formula  system  functional  remark  result
O vacancy capturing one H in amorphous Ga-Zn-O (Ga:Zn = 1:1)  averaged over 4 sites with Ga2Zn2 surroundings  HSE06  a learned potential made the glass; not checked against measurements; leaves out levels buried in the valence band; some of its traps are shallow in r2SCAN, and may ionise in a larger cell  filled KS defect level vs. CBM, q = -1 -1.42 eV
an O vacancy in amorphous In-Ga-Zn oxide (In:Ga:Zn = 2:1:2)  mean over sites  HSE06  a learned potential made the glass; probably too shallow; leaves out levels buried in the valence band, so may be too shallow; some of its traps are shallow in r2SCAN, and may ionise in a larger cell  filled KS defect level vs. CBM, q = 0 -1.18 eV
interstitial H in amorphous In-Zn oxide (In:Zn = 1:5)  mean over sites  HSE06 (relaxed in HSE06)  a learned potential made the glass; not checked against measurements; leaves out levels buried in the valence band, so may be too shallow; some of its traps are shallow in r2SCAN, and may ionise in a larger cell  filled Kohn-Sham defect level relative to the conduction band minimum (charge -1, as a hydroxyl beside two trapped electrons) -0.64 eV
an O vacancy in amorphous InGaZnO4 of low density (4.75 g/cm³)  mean over sites  DD-PBE0  a learned potential made the glass; may be too deep; leaves out levels buried in the valence band, so may be too shallow  filled KS defect level vs. CBM, q = 0 -2.96 eV
interstitial H in amorphous In-Ga-Zn oxide (In:Ga:Zn = 5:1:6)  mean over sites  DD-PBE0  a learned potential made the glass; not checked against measurements; leaves out levels buried in the valence band, so may be too shallow; some of its traps are shallow in r2SCAN, and may ionise in a larger cell  filled Kohn-Sham defect level relative to the conduction band minimum (charge -1, as a hydroxyl beside two trapped electrons) -1.38 eV
oxygen vacancy in amorphous In–Ga–Zn–O (In:Ga:Zn = 3:2:1)  4-site average, local environment of the O site: 2 In, 1 Ga, 1 Zn  HSE06  a learned potential made the glass; probably too shallow; leaves out levels buried in the valence band; some of its traps are shallow in r2SCAN, and may ionise in a larger cell  filled KS defect level vs. CBM, q = 0 -1.15 eV
V_O in a-Ga-Zn-O (Ga:Zn = 1:5)  averaged over sites  DD-PBE0  a learned potential made the glass; may be too deep; leaves out levels buried in the valence band, so may be too shallow  filled KS defect level vs. CBM, q = 0 -2.57 eV
a-In-Ga-Zn-O (In:Ga:Zn = 3:1:1) containing an H_i defect  averaged over sites  HSE06 (relaxed in HSE06)  a learned potential made the glass; not checked against measurements; leaves out levels buried in the valence band, so may be too shallow; some of its traps are shallow in r2SCAN, and may ionise in a larger cell  filled Kohn-Sham defect level relative to the conduction band minimum (charge -1, as a hydroxyl beside two trapped electrons) -0.86 eV
an O vacancy in amorphous In-Ga oxide (In:Ga = 1:5)  mean over 3 sites with 4 Ga around the O site  HSE06  a learned potential made the glass; probably too shallow; leaves out levels buried in the valence band  filled KS defect level vs. CBM, q = 0 -1.76 eV
single hydrogen atom at an oxygen vacancy site in amorphous In-Ga-Zn oxide, cation ratio In:Ga:Zn = 1:3:6  averaged over sites  HSE06  a learned potential made the glass; not checked against measurements; leaves out levels buried in the valence band, so may be too shallow; some of its traps are shallow in r2SCAN, and may ionise in a larger cell  filled KS defect level vs. CBM, q = -1 -1.11 eV
interstitial H in amorphous Ga-Zn oxide (Ga:Zn = 5:1)  mean over sites  HISS  a learned potential made the glass; not checked against measurements; leaves out levels buried in the valence band, so may be too shallow; some of its traps are shallow in r2SCAN, and may ionise in a larger cell  filled Kohn-Sham defect level relative to the conduction band minimum (charge -1, as a hydroxyl beside two trapped electrons) -2.66 eV
a-In-Ga-Zn-O (In:Ga:Zn = 2:2:1) containing an H_i defect  averaged over sites  HISS  a learned potential made the glass; not checked against measurements; leaves out levels buried in the valence band, so may be too shallow; some of its traps are shallow in r2SCAN, and may ionise in a larger cell  filled Kohn-Sham defect level relative to the conduction band minimum (charge -1, as a hydroxyl beside two trapped electrons) -1.48 eV
H_i in a-In-Zn-O (In:Zn = 5:1)  averaged over sites  r2SCAN  a learned potential made the glass; not checked against measurements; leaves out levels buried in the valence band, so may be too shallow; some of its traps are shallow in r2SCAN, and may ionise in a larger cell  filled Kohn-Sham defect level relative to the conduction band minimum (charge -1, as a hydroxyl beside two trapped electrons) -0.03 eV
H_i in a-In-Zn-O (In:Zn = 1:3)  averaged over sites  DD-PBE0  a learned potential made the glass; not checked against measurements; leaves out levels buried in the valence band, so may be too shallow; some of its traps are shallow in r2SCAN, and may ionise in a larger cell  filled Kohn-Sham defect level relative to the conduction band minimum (charge -1, as a hydroxyl beside two trapped electrons) -1.03 eV
V_O in a-In-Zn-O (In:Zn = 1:1)  O site with 2 In + 2 Zn neighbours, averaged over 4 sites  HSE06  a learned potential made the glass; probably too shallow; leaves out levels buried in the valence band; some of its traps are shallow in r2SCAN, and may ionise in a larger cell  filled KS defect level vs. CBM, q = 0 -0.75 eV
single hydrogen atom at an oxygen vacancy site in amorphous In-Ga-Zn oxide, cation ratio In:Ga:Zn = 1:1:2  averaged over sites  r2SCAN  a learned potential made the glass; not checked against measurements; leaves out levels buried in the valence band, so may be too shallow; some of its traps are shallow in r2SCAN, and may ionise in a larger cell  filled KS defect level vs. CBM, q = -1 -0.29 eV
H interstitial defect in amorphous In2O3  averaged over sites  r2SCAN  a learned potential made the glass; not checked against measurements; leaves out levels buried in the valence band, so may be too shallow; some of its traps are shallow in r2SCAN, and may ionise in a larger cell  filled Kohn-Sham defect level relative to the conduction band minimum (charge -1, as a hydroxyl beside two trapped electrons) -0.05 eV
V_O in a-In-Zn-O (In:Zn = 2:1)  averaged over sites  HISS  a learned potential made the glass; leaves out levels buried in the valence band, so may be too shallow; some of its traps are shallow in r2SCAN, and may ionise in a larger cell  filled KS defect level vs. CBM, q = 0 -1.24 eV
an O vacancy in amorphous In-Ga-Zn oxide (In:Ga:Zn = 1:1:4)  mean over sites  DD-PBE0  a learned potential made the glass; may be too deep; leaves out levels buried in the valence band, so may be too shallow; some of its traps are shallow in r2SCAN, and may ionise in a larger cell  filled KS defect level vs. CBM, q = 0 -2.23 eV
H interstitial defect in amorphous Ga2O3  averaged over sites  r2SCAN  a learned potential made the glass; not checked against measurements; leaves out levels buried in the valence band, so may be too shallow; some of its traps are shallow in r2SCAN, and may ionise in a larger cell  filled Kohn-Sham defect level relative to the conduction band minimum (charge -1, as a hydroxyl beside two trapped electrons) -1.26 eV
single hydrogen atom at an oxygen vacancy site in amorphous In-Ga-Zn oxide, cation ratio In:Ga:Zn = 4:1:1  averaged over sites  HSE06  a learned potential made the glass; not checked against measurements; leaves out levels buried in the valence band, so may be too shallow; some of its traps are shallow in r2SCAN, and may ionise in a larger cell  filled KS defect level vs. CBM, q = -1 -0.70 eV
interstitial H in amorphous In-Ga-Zn oxide (In:Ga:Zn = 10:1:1)  mean over sites  DD-PBE0  a learned potential made the glass; not checked against measurements; leaves out levels buried in the valence band, so may be too shallow; some of its traps are shallow in r2SCAN, and may ionise in a larger cell  filled Kohn-Sham defect level relative to the conduction band minimum (charge -1, as a hydroxyl beside two trapped electrons) -1.18 eV
single hydrogen atom at an oxygen vacancy site in amorphous In-Ga-Zn oxide, cation ratio In:Ga:Zn = 2:1:1  averaged over sites  DD-PBE0  a learned potential made the glass; not checked against measurements; leaves out levels buried in the valence band, so may be too shallow; some of its traps are shallow in r2SCAN, and may ionise in a larger cell  filled KS defect level vs. CBM, q = -1 -1.49 eV
V_O in a-In-Ga-O (In:Ga = 1:1)  O site with 3 In + 1 Ga neighbours, averaged over 8 sites  HSE06  a learned potential made the glass; probably too shallow; leaves out levels buried in the valence band; some of its traps are shallow in r2SCAN, and may ionise in a larger cell  filled KS defect level vs. CBM, q = 0 -1.11 eV
O vacancy capturing one H in amorphous In-Ga-O (In:Ga = 1:2)  averaged over sites  r2SCAN  a learned potential made the glass; not checked against measurements; leaves out levels buried in the valence band, so may be too shallow; some of its traps are shallow in r2SCAN, and may ionise in a larger cell  filled KS defect level vs. CBM, q = -1 -0.55 eV
H_i in a-In-Ga-O (In:Ga = 2:1)  averaged over sites  HSE06  a learned potential made the glass; not checked against measurements; leaves out levels buried in the valence band, so may be too shallow; some of its traps are shallow in r2SCAN, and may ionise in a larger cell  filled Kohn-Sham defect level relative to the conduction band minimum (charge -1, as a hydroxyl beside two trapped electrons) -0.80 eV
interstitial H in amorphous In-Zn oxide (In:Zn = 1:2)  mean over sites  DD-PBE0  a learned potential made the glass; not checked against measurements; leaves out levels buried in the valence band, so may be too shallow; some of its traps are shallow in r2SCAN, and may ionise in a larger cell  filled Kohn-Sham defect level relative to the conduction band minimum (charge -1, as a hydroxyl beside two trapped electrons) -1.16 eV
single hydrogen atom at an oxygen vacancy site in amorphous In-Ga-Zn oxide, cation ratio In:Ga:Zn = 5:1:3  averaged over sites  r2SCAN  a learned potential made the glass; not checked against measurements; leaves out levels buried in the valence band, so may be too shallow; some of its traps are shallow in r2SCAN, and may ionise in a larger cell  filled KS defect level vs. CBM, q = -1 -0.12 eV
O vacancy capturing one H in amorphous In-Ga-O (In:Ga = 3:1)  averaged over sites  DD-PBE0  a learned potential made the glass; not checked against measurements; leaves out levels buried in the valence band, so may be too shallow; some of its traps are shallow in r2SCAN, and may ionise in a larger cell  filled KS defect level vs. CBM, q = -1 -1.21 eV
oxygen vacancy in amorphous In–Ga–Zn–O (In:Ga:Zn = 2:1:3)  averaged over sites  HSE06 (relaxed in HSE06)  a learned potential made the glass; probably too shallow; leaves out levels buried in the valence band, so may be too shallow; some of its traps are shallow in r2SCAN, and may ionise in a larger cell  filled KS defect level vs. CBM, q = 0 -1.13 eV
oxygen vacancy in amorphous In–Ga–Zn–O (In:Ga:Zn = 2:3:1)  averaged over sites  HISS  a learned potential made the glass; leaves out levels buried in the valence band, so may be too shallow; some of its traps are shallow in r2SCAN, and may ionise in a larger cell  filled KS defect level vs. CBM, q = 0 -2.08 eV